Simulation summary

crystal & symmetry & case & functional & density of states within about 0.2 eV of the Fermi level [states/eV per atom] \\
\hline
ZrTi2N3 & Immm & +0.5% biaxial strain in the (001) plane & LDA & 0.426 \\